DFT results

With r2SCAN shifted to the HSE06 gap, we obtain for AgCuS (silver copper sulfide) (Cmcm, No. 63) a refractive index n (λ → ∞) of 2.97, a clamped-ion dielectric permittivity ε(∞) of 8.85, a 589 nm refractive index of 3.24, a static electronic birefringence of 0.289, a birefringence at 589 nm of 0.709 and a direct absorption onset at α = 1 μm⁻¹ of 1.31 eV.